At the r2SCAN+rVV10 level, the band of the O-H stretch of hydrogen-bonded OH bonded to Si (the 2nd highest in wavenumber of 3 such; one mode per cell) at the reacting site after the step O-H* + SiMe3(NMe2) → O-SiMe2(NMe2)* + CH4 on amorphous SiO2 with 4.1 OH/nm² (A_cell = 1.5 nm²) (remark: such values missed their lab check in r2SCAN+rVV10; one small patch, and a learned potential made the glass; noisy force constants; the product may have lower forms; rough for a hydrogen-bonded group) shows an anharmonic vibrational frequency in the Morse approximation of 3090 cm-1.
According to r2SCAN+rVV10, the band of the N-H stretch of weakly hydrogen-bonded NH2 bonded to Hf and Si (the lower in wavenumber of 2 such; one mode per cell) at the reacting site after the step N-HfCl3* + NH3 → N-HfCl2(NH2)* + HCl (earlier: HfCl4 binds at N-H and loses Cl as HCl) on β-Si3N4(0001) with surface densities of 6.0 nm⁻² for NH2 and 6.0 nm⁻² for NH (A_cell = 1.5 nm²) (remark: such values missed their lab check in r2SCAN+rVV10; the product may have lower forms; rough for a hydrogen-bonded group) has an anharmonic vibrational frequency in the Morse approximation of 3194 cm-1.